DFT-LDA run on Al7P2As5 in R3m, #160, +1% (0001) biaxial strain finished: directional harmonic mean hole mass ⟨1/m_h*⟩⁻¹ = 0.248 m0
DFT-LDA run on ScBiO3 in R32, #155 finished: directional harmonic mean hole mass ⟨1/m_h*⟩⁻¹ = 0.787 m0
WC run on Mg2SeTe in R3m, #160 (remark: doubtful) finished: directional harmonic mean hole mass ⟨1/m_h*⟩⁻¹ = 0.440 m0
GGA-PBE run on GeSc2Se2Te2 in Imm2, #44 (remark: doubtful) finished: directional harmonic mean hole mass ⟨1/m_h*⟩⁻¹ = 0.277 m0
GGA-PBE run on HfZr3O8 in Pmmm, #47, 3 GPa (remark: doubtful) finished: directional harmonic mean hole mass ⟨1/m_h*⟩⁻¹ = 0.708 m0
GGA-PBEsol run on gamma-copper(I) iodide in F-43m, #216, -2.25% (111) biaxial strain finished: directional harmonic mean hole mass ⟨1/m_h*⟩⁻¹ = 0.392 m0, E_strain = 7.611 meV per atom, mean in-plane normal stress in the tension-positive convention = -2.020 GPa [expt.: unstrained CuI (F-43m): hole mass = 1.4 m_e (from emission band temperature shift, exciton-electron collision emission)]
GGA-PBE run on CsNaF2 in R-3m, #166, +1.5% (0001) biaxial strain (remark: doubtful) finished: directional harmonic mean hole mass ⟨1/m_h*⟩⁻¹ = 2.323 m0
PBE+D3 run on Li4PbSe2I2 in P4/mmm, #123 finished: directional harmonic mean hole mass ⟨1/m_h*⟩⁻¹ = 0.821 m0, Hill-averaged shear modulus G_H = 11.31 GPa, VRH Young's modulus = 29.57 GPa, elastic stiffness c11 = 41.60 GPa, elastic stiffness c12 = 21.80 GPa
DFT-LDA run on 1T-hafnium disulfide in P-3m1, #164, uniaxially strained by -2% along [1-100] finished: directional harmonic mean hole mass ⟨1/m_h*⟩⁻¹ = 0.538 m0
GGA-PBEsol run on zinc pyroarsenate (Zn2As2O7) in C2/m, #12 finished: directional harmonic mean hole mass ⟨1/m_h*⟩⁻¹ = 1.821 m0
r²SCAN run on Sr2ZrPbO6 in Fm-3m, #225 (remark: doubtful) finished: directional harmonic mean hole mass ⟨1/m_h*⟩⁻¹ = 1.294 m0
GGA-PBEsol run on B2Te5 in I4/m, #87 finished: directional harmonic mean hole mass ⟨1/m_h*⟩⁻¹ = 0.294 m0, Hill-averaged shear modulus G_H = 25.15 GPa, VRH Young's modulus = 57.92 GPa, elastic stiffness c11 = 60.68 GPa, elastic stiffness c12 = -4.75 GPa
GGA-PBE run on Na2In2GeS6 in Cc, +0.75% uniaxial strain along [100] (remark: doubtful) finished: directional harmonic mean hole mass ⟨1/m_h*⟩⁻¹ = 1.394 m0
GGA-PBEsol run on MgZn5O6 in P3m1, #156, +2% (0001) biaxial strain finished: directional harmonic mean hole mass ⟨1/m_h*⟩⁻¹ = 0.571 m0, E_strain = 5.933 meV per atom, mean in-plane normal stress in the tension-positive convention = 4.039 GPa
GGA-PBEsol run on Li2SnMoO6 in R3, #146 finished: directional harmonic mean hole mass ⟨1/m_h*⟩⁻¹ = 1.704 m0
GGA-PBE run on paratellurite (tellurium dioxide), uniaxially strained by -1.2% along [110] finished: directional harmonic mean hole mass ⟨1/m_h*⟩⁻¹ = 2.312 m0
DFT-LDA run on ScGaAl2N4 in P-42m, #111, shear strain of +2.25% between the [001] and [100] directions (remark: doubtful) finished: directional harmonic mean hole mass ⟨1/m_h*⟩⁻¹ = 2.251 m0
SCAN run on zinc germanium nitride (ZnGeN2) in R-3m, #166 finished: directional harmonic mean hole mass ⟨1/m_h*⟩⁻¹ = 0.630 m0
GGA-PBEsol run on Zn2STe in P-4m2, #115 finished: directional harmonic mean hole mass ⟨1/m_h*⟩⁻¹ = 0.231 m0
SCAN run on InGa3Al2N6 in Cm, #8, +3% (010) biaxial strain (remark: doubtful) finished: directional harmonic mean hole mass ⟨1/m_h*⟩⁻¹ = 0.605 m0
vdW-DF-C09 run on WMoSSe3 in P3m1, #156 finished: directional harmonic mean hole mass ⟨1/m_h*⟩⁻¹ = 0.860 m0
revPBE run on SnSiO4 in F-43m, on the lattice of GeSiO4 (remark: doubtful) finished: directional harmonic mean hole mass ⟨1/m_h*⟩⁻¹ = 2.229 m0
LDA+U run on Ba2TiPbO6 in Amm2, #38 (remark: doubtful) finished: directional harmonic mean hole mass ⟨1/m_h*⟩⁻¹ = 0.565 m0
GGA-PBEsol run on Sn3ICl5, free-standing 2D crystal finished: directional harmonic mean hole mass ⟨1/m_h*⟩⁻¹ = 1.773 m0